First-principles data

Ba2ScTaO6 [P4/mmm], -3.6% biaxial strain in the (001) plane
functional: DFT-r2SCAN
energy relative to the unstrained structure: 47.09 meV per atom
average in-plane stress (tensile positive): -16.06 GPa

Hf3NbO8 [I-42m], -1.5% uniaxial strain along [001], other dimensions held
functional: MACE-MPA-0 (machine-learned potential)
energy relative to the unstrained structure: 2.686 meV per atom
uniaxial stress (tension positive): -5.273 GPa

Nb3V2N5 [Amm2], +2% biaxial strain in the (100) plane, other dimensions held
functional: PET-OMat-S (machine-learned potential)
energy relative to the unstrained structure: 18.18 meV per atom
average in-plane stress (tensile positive): 13.62 GPa

GeBi2S2Te2, 2D slab, +3.2% uniaxial strain in its plane, at right angles to a shortest lattice vector, other dimensions held
functional: PET-OMat-S (machine-learned potential)
energy relative to the unstrained structure: 3.423 meV per atom
2D uniaxial stress σ (positive in tension): 1.547 N/m